With r²SCAN+rVV10, we obtain for BaGeP2S6 (#4) a net magnetic moment μ of 0.0 μB per atom.
With r2SCAN meta-GGA, we obtain for CaIn6Sn (Immm) a net magnetic moment μ of 0.0 μB per atom.